Computed values

[HSE06 on r²SCAN geometries] amorphous mixed oxide of indium, gallium and zinc in the atomic proportions 4:1:1, In atom (bonded to 5 O at 2.10 to 2.24 Å), quenched, defect-free, sample ID 4 (remark: such values missed their lab check, which had only other elements; a learned potential made the glass): C_Q (e²qQ/h) of ¹¹⁵In = 259 MHz
[r²SCAN with semicore states] amorphous InGaZnO4 of low density (5.53 g/cm³), In atom (bonded to 5 O at 2.04 to 2.30 Å), defect-free, quenched sample 7 (remark: such values missed their lab check, which had only other elements; a learned potential made the glass): C_Q (e²qQ/h) of ¹¹⁵In = -360 MHz
[HSE06 on r²SCAN geometries] non-crystalline In-Zn oxide of metal composition In:Zn = 2:1, In atom (bonded to 6 O at 2.12 to 2.37 Å), quenched, defect-free, sample ID 2 (remark: such values missed their lab check, which had only other elements; a learned potential made the glass): C_Q (e²qQ/h) of ¹¹⁵In = 256 MHz
[HSE06 on r²SCAN geometries] In2O3 in the amorphous state, In atom (neighbours O at 2.04, 2.08, 2.19, 2.19 and 2.33 Å; nearest metal In at 3.17 Å; 2.91 Å from the defect) at interstitial H (charge +1; as a hydroxyl; nearest metals In at 2.6 Å, In at 2.8 Å, In at 2.9 Å, In at 3.2 Å and In at 3.3 Å) (remark: such values missed their lab check, which had only other elements; a learned potential made the glass; the sign means little, as η is near 1): C_Q (e²qQ/h) of ¹¹⁵In = -245 MHz, η (EFG) = 0.98
[DFT-r2SCAN] non-crystalline In-Ga oxide of metal composition In:Ga = 3:1, In atom (bonded to 5 O; 3.77 Å from the defect) at an O vacancy holding two H (charge +2; as one H on metal and a hydroxyl; the missing O was bonded to 1 In and 2 Ga; nearest metals In at 1.8 Å, Ga at 1.8 Å, Ga at 2.7 Å, Ga at 2.9 Å and Ga at 3.5 Å) (remark: such values missed their lab check, which had only other elements; a learned potential made the glass): C_Q (e²qQ/h) of ¹¹⁵In = 243 MHz, η (EFG) = 0.49
[HSE06 on r²SCAN geometries] non-crystalline In-Ga oxide of metal composition In:Ga = 1:2, In atom (bonded to 6 O; 3.77 Å from the defect) at an O vacancy holding one H (charge +1; as H on metal; the missing O was bonded to 1 In and 3 Ga; nearest metals Ga at 2.1 Å, Ga at 2.1 Å, In at 2.2 Å, Ga at 2.4 Å and Ga at 3.2 Å) (remark: such values missed their lab check, which had only other elements; a learned potential made the glass; the sign means little, as η is near 1): C_Q (e²qQ/h) of ¹¹⁵In = -256 MHz
[DFT-r2SCAN] amorphous mixed oxide of indium, gallium and zinc in the atomic proportions 3:2:1, In atom (with a share of the trapped electrons; neighbours O at 2.23, 2.23, 2.24 and 2.38 Å; nearest metal In at 2.81 Å; 4.25 Å from the defect) at interstitial H (charge -1; as a hydroxyl; nearest metals Zn at 2.3 Å, Ga at 2.5 Å, In at 2.7 Å, In at 2.7 Å and In at 2.7 Å) (remark: such values missed their lab check, which had only other elements; a learned potential made the glass; it may ionize in a larger cell; metals trap two of the electrons, and in HSE06 such forms are almost never as stable as charge +1; includes a lasting rearrangement of the glass; the sign means little, as η is near 1): C_Q (e²qQ/h) of ¹¹⁵In = -263 MHz, η (EFG) = 0.98
[HSE06 on r²SCAN geometries] amorphous mixed oxide of indium, gallium and zinc in the atomic proportions 2:1:2, In atom (bonded to 5 O; 3.67 Å from the defect) at an O vacancy (charge +2; the missing O was bonded to 1 In, 1 Ga and 1 Zn; nearest metals Zn at 2.3 Å, Ga at 2.7 Å, In at 3.0 Å, In at 3.1 Å and Ga at 3.4 Å) (remark: such values missed their lab check, which had only other elements; a learned potential made the glass): C_Q (e²qQ/h) of ¹¹⁵In = 291 MHz
[HSE06 on r²SCAN geometries] amorphous mixed oxide of indium, gallium and zinc in the atomic proportions 2:2:1, In atom (bonded to 5 O; 3.27 Å from the defect) at interstitial H (charge +1; as a hydroxyl; nearest metals In at 2.4 Å, In at 2.6 Å, Ga at 2.7 Å, In at 3.1 Å and In at 3.3 Å) (remark: such values missed their lab check, which had only other elements; a learned potential made the glass; includes a lasting rearrangement of the glass; the sign means little, as η is near 1): C_Q (e²qQ/h) of ¹¹⁵In = 194 MHz
[DFT-r2SCAN] amorphous mixed oxide of indium, gallium and zinc in the atomic proportions 2:1:1, In atom (bonded to 4 O; to 5 O without the defect; 2.67 Å from the defect) at an O vacancy holding one H (charge -1; as H on metal; the missing O was bonded to 4 In; nearest metals In at 1.9 Å, In at 2.4 Å, In at 2.7 Å, In at 2.9 Å and In at 3.5 Å) (remark: such values missed their lab check, which had only other elements; a learned potential made the glass; it may ionize in a larger cell; metals trap two of the electrons, and in HSE06 such forms are almost never as stable as charge +1): C_Q (e²qQ/h) of ¹¹⁵In = -255 MHz, η (EFG) = 0.33
[HSE06 on r²SCAN geometries] amorphous mixed oxide of indium, gallium and zinc in the atomic proportions 1:3:2, In atom (bonded to 5 O; 3.89 Å from the defect) at an O vacancy holding two H (charge 0; as two H on metals; the missing O was bonded to 2 In, 1 Ga and 1 Zn; nearest metals In at 1.6 Å, Ga at 1.8 Å, Zn at 2.7 Å, In at 3.3 Å and Ga at 3.8 Å) (remark: such values missed their lab check, which had only other elements; a learned potential made the glass; the structure isn't a minimum in HSE06; includes a lasting rearrangement of the glass): C_Q (e²qQ/h) of ¹¹⁵In = 284 MHz
[DFT-r2SCAN] amorphous mixed oxide of indium, gallium and zinc in the atomic proportions 1:2:1, In atom (bonded to 6 O; 3.98 Å from the defect) at an O vacancy (charge +2; the missing O was bonded to 2 In and 1 Ga; nearest metals Ga at 2.0 Å, In at 2.0 Å, In at 2.9 Å, In at 3.4 Å and Ga at 3.5 Å) (remark: such values missed their lab check, which had only other elements; a learned potential made the glass; includes a lasting rearrangement of the glass): C_Q (e²qQ/h) of ¹¹⁵In = -175 MHz, η (EFG) = 0.81
[DFT-r2SCAN] amorphous mixed oxide of indium, gallium and zinc in the atomic proportions 4:2:3, In atom (bonded to 6 O; 3.56 Å from the defect) at interstitial H (charge -1; as H on metal; nearest metals In at 1.8 Å, Zn at 1.8 Å, Ga at 2.8 Å, In at 2.9 Å and Zn at 3.0 Å) (remark: such values missed their lab check, which had only other elements; a learned potential made the glass; usually not the lowest form at this charge): C_Q (e²qQ/h) of ¹¹⁵In = -165 MHz, η (EFG) = 0.34
[LAK on r²SCAN geometries] non-crystalline In-Zn oxide of metal composition In:Zn = 1:1, In atom (bonded to 6 O at 2.14 to 2.44 Å), quenched, defect-free, sample ID 2 (remark: such values missed their lab check, which had only other elements; a learned potential made the glass; the sign means little, as η is near 1): C_Q (e²qQ/h) of ¹¹⁵In = -185 MHz
[DFT-r2SCAN] amorphous In-Ga-Zn oxide (In:Ga:Zn = 3:1:2), In atom (bonded to 6 O; 3.29 Å from the defect) at interstitial H (charge -1; as H on metal; nearest metals Zn at 1.6 Å, Zn at 1.7 Å, Ga at 3.1 Å, In at 3.3 Å and In at 3.3 Å) (remark: such values missed their lab check, which had only other elements; a learned potential made the glass; usually not the lowest form at this charge): C_Q (e²qQ/h) of ¹¹⁵In = -204 MHz, η (EFG) = 0.70
[DFT-r2SCAN] non-crystalline In-Zn oxide of metal composition In:Zn = 5:1, In atom (bonded to 6 O; 3.25 Å from the defect) at an O vacancy (charge 0; the missing O was bonded to 3 In; nearest metals In at 1.9 Å, In at 2.5 Å, In at 2.5 Å, In at 3.1 Å and In at 3.3 Å) (remark: such values missed their lab check, which had only other elements; a learned potential made the glass; it may ionize in a larger cell): C_Q (e²qQ/h) of ¹¹⁵In = 186 MHz, η (EFG) = 0.50
[LAK on r²SCAN geometries] non-crystalline In-Ga oxide of metal composition In:Ga = 2:1, In atom (bonded to 6 O at 2.05 to 2.45 Å), quenched, defect-free, sample ID 2 (remark: such values missed their lab check, which had only other elements; a learned potential made the glass): C_Q (e²qQ/h) of ¹¹⁵In = 325 MHz
[LAK on r²SCAN geometries] amorphous In-Ga-Zn oxide (In:Ga:Zn = 2:3:1), In atom (bonded to 5 O; 3.52 Å from the defect) at an O vacancy holding one H (charge +1; as H on metal; the missing O was bonded to 2 In and 1 Ga; nearest metals Ga at 1.7 Å, In at 2.1 Å, In at 3.3 Å, In at 3.5 Å and Ga at 3.6 Å) (remark: such values missed their lab check, which had only other elements; a learned potential made the glass): C_Q (e²qQ/h) of ¹¹⁵In = -236 MHz
[DFT-r2SCAN] amorphous mixed oxide of indium, gallium and zinc in the atomic proportions 5:1:3, In atom (neighbours O at 2.04, 2.06, 2.13, 2.15 and 2.27 Å; nearest metal In at 3.17 Å; 2.32 Å from the defect) at interstitial H (charge +1; as a hydroxyl; nearest metals In at 2.3 Å, In at 2.5 Å, In at 2.6 Å, Ga at 2.6 Å and In at 3.2 Å) (remark: such values missed their lab check, which had only other elements; a learned potential made the glass; the sign means little, as η is near 1): C_Q (e²qQ/h) of ¹¹⁵In = 244 MHz, η (EFG) = 0.93
[DFT-r2SCAN] non-crystalline In-Zn oxide of metal composition In:Zn = 1:5, In atom (bonded to 6 O; 3.44 Å from the defect) at interstitial H (charge -1; as a hydroxyl; nearest metals Zn at 2.3 Å, Zn at 2.3 Å, Zn at 2.6 Å, Zn at 2.7 Å and Zn at 2.9 Å) (remark: such values missed their lab check, which had only other elements; a learned potential made the glass; it may ionize in a larger cell; metals trap two of the electrons, and in HSE06 such forms are almost never as stable as charge +1): C_Q (e²qQ/h) of ¹¹⁵In = 214 MHz, η (EFG) = 0.82
[LAK on r²SCAN geometries] amorphous In-Ga oxide (In:Ga = 1:1), In atom (neighbours O at 2.01, 2.11, 2.14, 2.16, 2.29 and 2.45 Å; nearest metal Ga at 3.10 Å; 2.45 Å from the defect) at an O vacancy (charge +2; the missing O was bonded to 1 In and 2 Ga; nearest metals Ga at 1.9 Å, In at 2.5 Å, Ga at 2.7 Å, In at 3.4 Å and Ga at 3.5 Å) (remark: such values missed their lab check, which had only other elements; a learned potential made the glass; includes a lasting rearrangement of the glass; the sign means little, as η is near 1): C_Q (e²qQ/h) of ¹¹⁵In = 287 MHz, η (EFG) = 0.98
[r²SCAN with semicore states] amorphous In-Ga-Zn oxide (In:Ga:Zn = 5:1:6), In atom (bonded to 6 O at 2.13 to 2.24 Å), defect-free, quenched sample 2 (remark: such values missed their lab check, which had only other elements; a learned potential made the glass): C_Q (e²qQ/h) of ¹¹⁵In = -85 MHz